First-principles data

Compound, Space group, Functional, Convex hull distance ΔE_hull [meV atom⁻¹], Energy of cohesion [eV atom⁻¹], D_calc [g/cm3], Formation energy with SOC [eV atom⁻¹]
Li2Ag3OsO6, "C2/m, no. 12", DFT (r2SCAN), 0.0, 4.14, 7.22, -1.060